With HSE06 + transition-state theory with r2SCAN prefactors, we obtain for H interstitial defect in amorphous InGaZnO$_{4}$, cooling rate = 3 K/ps (168-atom sample no. 1) (remark: a learned potential made the glass; the activation energy is too high, to judge by measurements; corrected for the glass's own relaxation) a log10 of the diffusivity's Arrhenius prefactor in cm²/s (charge +1, 100 to 400 °C) of -0.5.